Crystal	Space group	Theory	Distance to the next valence band of its spin [eV]
triclinic iron vanadium molybdenum oxide FeVMoO$_7$	P$\bar{1}$	r2SCAN+U	0.00